Calculated properties

TiCoAgAl intermetallic in P4mm, no. 99, ε_biax = -3.6% in the (001) plane
functional: WC
electronic DOS in a window of about ±0.2 eV centered on the Fermi energy: 0.842 states/eV per atom
mean Fermi velocity ⟨vF⟩: 2.628 10⁵ m/s
energy difference ΔE with respect to the unstrained lattice: 15.23 meV atom⁻¹
mean biaxial stress (tension positive): -5.047 GPa

Hg3Zn5S8 in P3m1
functional: HSE06@PBE
theoretical Eg (direct): 1.420 eV

PdIn intermetallic in Pm-3m, no. 221
functional: SevenNet-l3i5 (machine-learned potential)
volume per atom: 18.1 Å3/atom

TiNbO4 in I-4m2, +1.6% biaxial strain in the (001) plane
functional: PBEsol
magnetic moment per atom: 0.10 μ_B/atom

lead hafnium tin oxide (Pb2HfSnO6) in P4/m, no. 83, ε_biax = -1.5% in the (001) plane
functional: PBEsol
energy difference ΔE with respect to the unstrained lattice: 5.874 meV atom⁻¹
mean biaxial stress (tension positive): -4.528 GPa

LaOBiS2 in P4/nmm
functional: r2SCAN+rVV10
hole conductivity effective mass (directional harmonic mean): 0.240 mₑ

magnesium cadmium zinc selenide (MgCdZnSe3) in P3m1, no. 156
functional: PET-OMAD-S (machine-learned potential)
volume per atom: 25.5 Å3/atom

barium tin arsenide (Ba3Sn2As4) in P21/c, no. 14, under uniaxial strain of +3.6% in the [001] direction
functional: HSE06@PBE
remark: doubtful: the k-points may have missed a band edge, or a crossing of bands
theoretical energy gap: 1.27 eV

VCsSe2O6 in Cc, no. 9
functional: PBE+U
volume per atom: 18.9 Å3/atom

CdHgS2 in R3m, +2.4% biaxial strain in the (0001) plane
functional: Stillinger-Weber (force field)
volume per atom: 25.8 Å3/atom

ZnPb2Se2Te in Immm, no. 71
functional: PBEsol
theoretical energy gap: 0.00 eV

Mg3SSeTe in P3m1, no. 156, under uniaxial strain of +0.5% in the [11-20] direction
functional: LDA
theoretical energy gap: 1.20 eV